Al6 Nb1 Pt2 W3 in R3m was studied in BLYP (remark: doubtful: it includes the strain energy of another functional's geometry), where its E_mix (ref. W2PtAl3 and Nb2PtAl3, both R-3m) equals -17.74 meV per atom.